Computed values

Ge₂SSe₃ (No. 5) was studied in revPBE (remark: doubtful), where its electron effective mass equals 0.46 electron masses.
InBGaAl2N5 (R3m) was studied in PBEsol, where its electron effective mass equals 0.28 electron masses.
A sheet of ZrSSe was studied in LDA, where its electron effective mass equals 0.38 electron masses.
Within PBE, Ga2AlN3 (P3m1) (+1.5% biaxial strain in the (0001) plane) is found to have an electron effective mass of 0.20 electron masses.
Within GFN1-xTB (tight binding), BN (No. 187) ((0001) in-plane biaxial strain of +3%, no out-of-plane cell relaxation) (remark: doubtful) is found to have an electron effective mass of 1.60 electron masses.
GaAlAs2 (P3m1) (+2.4% biaxial strain in the (0001) plane) was studied in r2SCAN, where its electron effective mass equals 0.15 electron masses.
tetragonal perovskite TiPbO₃ (under biaxial strain of -3.6% in the (110) plane) was studied in r2SCAN, where its electron effective mass equals 0.74 electron masses.
SnGe2SeTe2 (P3m1) was studied in PBEsol, where its electron effective mass equals 0.18 electron masses.
Sn₃Ge₃N₈ (No. 6) ((001) in-plane biaxial strain of +2.25%, no out-of-plane cell relaxation) was studied in PBEsol, where its electron effective mass equals 0.13 electron masses.
TaZnYSrO₆ (No. 216) (cell parameters taken from SrLaZnTaO₆) was studied in PBE, where its electron effective mass equals 0.80 electron masses.
Ti₂BiNaO₆ (No. 99) was studied in GLLB-SC (remark: doubtful), where its electron effective mass equals 1.00 electron masses.
Sn₄S₅Se₃ (No. 8) (under biaxial strain of -2% in the (001) plane) was studied in PBEsol, where its electron effective mass equals 0.35 electron masses.
Within LDA, HfSiO₄ (No. 216) ((111) in-plane biaxial strain of +2%, no out-of-plane cell relaxation) is found to have an electron effective mass of 0.65 electron masses.
A sheet of Sb₂O₂ClBr (uniaxial strain of +1.2% in the sheet plane, transverse to the shortest primitive vector) was studied in PBEsol, where its electron effective mass equals 0.26 electron masses.
Within r2SCAN, YLiCs₂F₆ (No. 225) is found to have an electron effective mass of 0.46 electron masses.
Cd₃Al₃InSc₂O₁₂ (No. 8) was studied in LDA, where its electron effective mass equals 0.37 electron masses.